Crystal  Space group  Method  Bulk elastic modulus [GPa]  measured
YSc$_2$N$_3$  P$\bar{3}$m1  DFT (LDA)  208  -
Nb  -  DFT-PBEsol  180  bulk modulus 170.2 GPa (298 K, isothermal)
PbWS$_4$  I4$_1$/a  PET-OMAD-S (machine-learned potential)  41  -
Mg5S2Se2Te  Imm2  SevenNet-l3i5 (machine-learned potential)  45  -
Al$_2$Ni  Fm$\bar{3}$m  optB86b-vdW  115  -
HfSi$_7$C$_8$  Pm  PET-OMAD-S (machine-learned potential)  198  -
ZrTi$_3$Si$_4$  Pmmm  PET-MAD-S 1.6 (machine-learned potential)  123  -
LiAgH2  Pmn21  DFT (LDA)  59  -